Simulation summary

compound	space group	system	theory	remark	result	measured
CaF2-type cobalt disilicide	-	-	WC	-	average DOS within approximately ±0.2 eV of the Fermi level 0.341 states/eV per atom; mean Fermi velocity ⟨vF⟩ 7.562 10⁵ m/s	-
rock-salt silicon carbide	-	-	revPBE	-	average DOS within approximately ±0.2 eV of the Fermi level 0.146 states/eV per atom	-
Ca2GaSi	Amm2	-	rev-vdW-DF2	-	average DOS within approximately ±0.2 eV of the Fermi level 0.316 states/eV per atom; mean Fermi velocity ⟨vF⟩ 4.209 10⁵ m/s	-
CeAuSb2	P4/nmm	-	DFT-PBE	doubtful	average DOS within approximately ±0.2 eV of the Fermi level 1.112 states/eV per atom; near-EF spin polarization 65.84 %	-
Zr₃VN	Cmcm	fixed Zr₃AlN cell	DFT-PBE	-	average DOS within approximately ±0.2 eV of the Fermi level 0.807 states/eV per atom; near-EF spin polarization 2.91 %; maximum atom-resolved spin moment 1.781 μ_B	-
GaAl2	I4/mmm	+1.6% uniaxial strain along [100], other dimensions held	AM05	doubtful: the k-mesh, or the interpolation on it, may be too coarse	average DOS within approximately ±0.2 eV of the Fermi level 0.361 states/eV per atom; mean Fermi velocity ⟨vF⟩ 13.13 10⁵ m/s	-
body-centered cubic tungsten	-	-	revTPSS	-	average DOS within approximately ±0.2 eV of the Fermi level 0.441 states/eV per atom; mean Fermi velocity ⟨vF⟩ 8.214 10⁵ m/s; Hill-averaged shear modulus GH 164.9 GPa; modulus of elasticity (Hill average) 423.6 GPa; stiffness matrix element C11 553.5 GPa; stiffness matrix element C12 215.0 GPa	shear modulus 150 GPa (approximate), Young's modulus 410 GPa (wire), C11 501 GPa (cubic, single crystal, 293 K), C12 198 GPa (bcc, single crystal, 298 K)
half-Heusler NiTiSb	-	fixed NiMnSb cell	DFT (LDA)	-	average DOS within approximately ±0.2 eV of the Fermi level 0.989 states/eV per atom; mean Fermi velocity ⟨vF⟩ 2.669 10⁵ m/s; maximum atom-resolved spin moment 0.000 μ_B	-
Heusler TiFe2Sn	Fm-3m	-1.5% biaxial strain in the (001) plane	DFT (LDA)	doubtful	average DOS within approximately ±0.2 eV of the Fermi level 0.175 states/eV per atom	-
PbSi₃C₂Ge₂	P3m1	-	DFT (LDA)	-	average DOS within approximately ±0.2 eV of the Fermi level 0.218 states/eV per atom	-
HfZrN₂	P4/mmm	fixed HfTiN₂ cell	DFT-r2SCAN	-	average DOS within approximately ±0.2 eV of the Fermi level 0.270 states/eV per atom; mean Fermi velocity ⟨vF⟩ 11.20 10⁵ m/s	-
TaNb₃N₄	Cmmm	-	RPBE	-	average DOS within approximately ±0.2 eV of the Fermi level 0.463 states/eV per atom	-
ZrTi2PtSi4	Pm	-1% biaxial strain in the (001) plane	DFT-PBEsol	-	average DOS within approximately ±0.2 eV of the Fermi level 0.554 states/eV per atom; E_strain 1.383 meV per atom; direction-averaged in-plane stress σip (positive for tension) -1.656 GPa	-
Cr₃MnSi₄	R3	-	DFT (LDA)	-	average DOS within approximately ±0.2 eV of the Fermi level 1.087 states/eV per atom; near-EF spin polarization 4.34 %	-
Mo₂Pt₃Pd	Pmm2	(001)-plane biaxial strain: +2%	LDA (VWN)	-	average DOS within approximately ±0.2 eV of the Fermi level 0.641 states/eV per atom	-
Ti2VS2Se4	P3m1	-0.75% uniaxial strain along [1-100]	PBE+D3(BJ)	-	average DOS within approximately ±0.2 eV of the Fermi level 0.363 states/eV per atom; near-EF spin polarization 14.96 %; maximum atom-resolved spin moment 0.973 μ_B; E_strain 0.510 meV per atom; uniaxial stress (+ tensile, − compressive) -0.878 GPa	-
TiWRh2	P4/mmm	-	DFT-PBE	-	average DOS within approximately ±0.2 eV of the Fermi level 0.894 states/eV per atom; mean Fermi velocity ⟨vF⟩ 3.840 10⁵ m/s	-
Li₄CaMgSi₂	R3m	+2% biaxial strain parallel to (0001), zero out-of-plane strain	DFT-PBEsol	-	average DOS within approximately ±0.2 eV of the Fermi level 0.141 states/eV per atom; E_strain 3.878 meV per atom; direction-averaged in-plane stress σip (positive for tension) 1.843 GPa	-
TiTaAl₆	C2/m	-	SCAN	-	average DOS within approximately ±0.2 eV of the Fermi level 0.312 states/eV per atom	-
MgSn₂ZnO₄	Pmmm	-	DFT-PBE	-	average DOS within approximately ±0.2 eV of the Fermi level 0.273 states/eV per atom	-
Hf2ZrTiN4	P2/m	+2% biaxial strain in the (001) plane	LAK	-	average DOS within approximately ±0.2 eV of the Fermi level 0.389 states/eV per atom; E_strain 13.72 meV per atom; direction-averaged in-plane stress σip (positive for tension) 9.410 GPa	-
FeCoNi₂B₄	Pmm2	-	DFT-PBE	-	average DOS within approximately ±0.2 eV of the Fermi level 0.450 states/eV per atom; near-EF spin polarization 3.05 %; maximum atom-resolved spin moment 1.225 μ_B	-
cupric chloride	Fm3̄m	-	PBEsol+D3(BJ)	-	average DOS within approximately ±0.2 eV of the Fermi level 1.377 states/eV per atom; mean Fermi velocity ⟨vF⟩ 1.979 10⁵ m/s; energy relative to the P4/mmm phase 147.2 meV per atom	-
TaW₆Mo	R3̄m	sheared by +6.75% between the [0001] and [11̄00] axes	rev-vdW-DF2	-	average DOS within approximately ±0.2 eV of the Fermi level 0.423 states/eV per atom	-
Au3Bi3In2Sn	P3m1	-	revPBE+D3(BJ)	-	average DOS within approximately ±0.2 eV of the Fermi level 0.427 states/eV per atom	-
TaNbAsP	Pmm2	+0.8% uniaxial strain parallel to [010]	DFT-PBE	-	average DOS within approximately ±0.2 eV of the Fermi level 0.145 states/eV per atom	-
Dy₂CF₂	P3̄m1	-	WC	-	average DOS within approximately ±0.2 eV of the Fermi level 2.138 states/eV per atom; near-EF spin polarization -99.70 %; maximum atom-resolved spin moment 4.829 μ_B	-
LiAu₃	I4/mmm	-	DFT-PBE	-	average DOS within approximately ±0.2 eV of the Fermi level 0.237 states/eV per atom; mean Fermi velocity ⟨vF⟩ 10.83 10⁵ m/s	-
TiMoRu3Ir3	P4mm	on the lattice of TiMoRu3Ni3	vdW-DF2	-	average DOS within approximately ±0.2 eV of the Fermi level 0.841 states/eV per atom	-
Sr₂Pd₂Mg	C2/c	-	DFT (LDA)	-	average DOS within approximately ±0.2 eV of the Fermi level 0.423 states/eV per atom	-
AuNiSn₂	P6̄m2	(0001)-plane biaxial strain: -1.2%	AM05	-	average DOS within approximately ±0.2 eV of the Fermi level 0.372 states/eV per atom; E_strain 2.449 meV per atom; direction-averaged in-plane stress σip (positive for tension) -1.929 GPa	-
WMo₂	Fmmm	-2% uniaxial strain parallel to [001]	DFT (LDA)	-	average DOS within approximately ±0.2 eV of the Fermi level 0.550 states/eV per atom; mean Fermi velocity ⟨vF⟩ 7.761 10⁵ m/s	-